Compound & System & Method & Remark & Fermi-contact term A$_{iso}$ for Hf-177, atom of highest spin density, q = +3 [MHz] \\
\hline
an O vacancy with added 2 H near the interface of amorphous HfO2 on amorphous Al2O3 & 0.1 Å into the amorphous Al2O3 from interface 1 & HSE06 & one site in one model; the passivant doesn't stay bonded at the defect; this method missed its lab check & 279.8 \\